First-principles data

MoF5 adsorbed on Mo(110) by optB88-vdW//rev-vdW-DF2 (remark: the same calculation in rev-vdW-DF2 missed its lab check on binding energies; some starts fell apart, so it may be short-lived) => adsorption free energy in the harmonic approximation at 200 °C and 10 Pa -2.62 eV, adsorption free energy in the harmonic approximation at 300 °C and 10 Pa -2.33 eV, adsorption free energy in the harmonic approximation at 400 °C and 10 Pa -2.04 eV